{"formula": "interstitial O at the asymmetric 70° grain boundary (10 -6 -4 1)/(8 -6 -2 -9) in hcp Ru", "case": "site ranked 85 of 137 from the most stable by a learned potential, 0.99 solute atoms per nm²", "xc": "r²SCAN", "minimum O-Ru internuclear distance [Å]": 1.92, "net Bader charge of the O solute atom [e]": -0.98, "O solute Voronoi volume [Å^3]": 10.3}